DFT results

* 4-cation-layer unsupported (101) slab of polar Pmn2_1 HfO2, indexed using lattice constants 3.4 × 5.1 × 3.8 Å, uncoated, each face named for its polarity prior to relaxation: one-shot HSE06 on r²SCAN+rVV10 orbitals and geometries (remark: not checked against measurements; the film left that phase as it relaxed, and what it became depends on the search; the k-mesh can miss a band edge) ionization energy at the positive polar face 8.22 eV, ionisation energy I of the surface with negative bound charge 8.22 eV, electron affinity E_vac − EC on the side with positive bound polarization charge 2.81 eV, P− surface electron affinity 2.81 eV, calculated bandgap (counting any surface states) 5.4 eV
* free-standing ZrO2 slab (parent phase: polar orthorhombic Pca21, orientation: (100), cation layers: 6), [001] polar axis, nitrogen replacing surface oxygen, 1 × (2 N for 3 O) per face per 26 Å²: r²SCAN+rVV10 (remark: the same calculation in HSE06 missed its lab check; the k-mesh can miss a band edge) ionisation potential from the bulk valence band maximum at the higher-vacuum-level face 7.57 eV, bulk-referenced ionization potential on the side with the lower vacuum level 7.53 eV
* unsupported (111) nanosheet comprising 3 cationic layers of m-Hf0.5Zr0.5O2 (P21/c), Hf and Zr ordered in alternating planes, 4 × (O → 2 F) per face per 49 Å² surface cell: one-shot HSE06 on r²SCAN+rVV10 orbitals and geometries (remark: not checked against measurements; the k-mesh can miss a band edge) ionization energy averaged over both surfaces 10.84 eV, electron affinity referenced to the mean vacuum level of the two surfaces 4.85 eV, calculated bandgap (counting any surface states) 6.0 eV